{"compound": "Mg3WO6", "space_group": "R-3", "system": "electrons", "method": "r²SCAN + spin-orbit coupling", "remark": "The electrons are so heavy that they may hop rather than move in bands, which the calculation assumes", "600 K Seebeck coefficient when doped to 1e+18 carriers per cubic centimeter [uV/K]": -825, "600 K Seebeck coefficient when doped to 1e+19 carriers per cubic centimeter [uV/K]": -627, "600 K Seebeck coefficient when doped to 1e+20 carriers per cubic centimeter [uV/K]": -428, "600 K Seebeck coefficient when doped to 1e+21 carriers per cubic centimeter [uV/K]": -230}
{"compound": "La4O4Se2S", "space_group": "Amm2", "method": "DFT-r2SCAN", "highest phonon frequency ω_max [1/cm]": 529, "zone-center wavenumber ν_LO of the highest longitudinal mode [1/cm]": 516, "⟨ω_ph⟩ [1/cm]": 219, "Debye temperature from the mean lattice vibrational frequency [K]": 420, "widest phononic band gap [1/cm]": 29, "phonon zero-point energy E_ZP [meV per atom]": 40.7}